* the aqueous equilibrium [SiO2(OH)2]²⁻ + C2H6O2 ⇌ [SiO2(C2H5O2)(OH)]²⁻ + H2O, ligand, in any protonation state: ethylene glycol: LC-ωPBE-D3(BJ)/SMD//B3LYP-D4 with no outer waters (remark: not checked against measurements, and ωB97M-V/SMD's mean absolute error on binding constants is 8.1 log units) log10 equilibrium constant (25 °C) 1.7
* gaseous SiH2(OMe)2, name: dimethoxysilane: binary-encounter-Bethe (BEB) theory on Hartree-Fock orbitals with an ωB97M-V threshold (remark: not checked against measurements) rate coefficient for ionization by electron impact (Maxwell–Boltzmann distribution, k_BT_e = 2 eV) 1.3e-16 m³/s, rate coefficient for ionization by electron impact (Maxwell–Boltzmann distribution, k_BT_e = 3 eV) 1.4e-15 m³/s, rate coefficient for ionization by electron impact (Maxwell–Boltzmann distribution, k_BT_e = 5 eV) 1.1e-14 m³/s, rate coefficient for ionization by electron impact (Maxwell–Boltzmann distribution, k_BT_e = 10 eV) 6.8e-14 m³/s
* C at the coincidence interface of Rh(111) with β-Si3N4(0001), one solute atom per 1.56 nm², matched at 25:3 surface cells, rotated by 30°, Si3N4 strained by 2% and 2%: DFT-PBEsol (remark: not checked against measurements; an idealized interface, with no sites tried inside the Si3N4) segregation energy at the most stable site, relative to an interstitial site in bulk Rh (negative = favorable segregation) -0.85 eV
* AlN(0001), with NH2 on three in four of the top Al atoms and NH3 on the rest, (ethylcyclopentadienyl)(pyrrolyl)ruthenium adsorbed, 1.00 nm² cell, gas at 10 Pa: transition-state theory on ωB97M-V//r²SCAN+rVV10 (remark: not checked against measurements; the polar slab has an unscreened field) common logarithm of the fraction of sites occupied by the intact molecule at equilibrium at 250 °C, disregarding reactions -6.0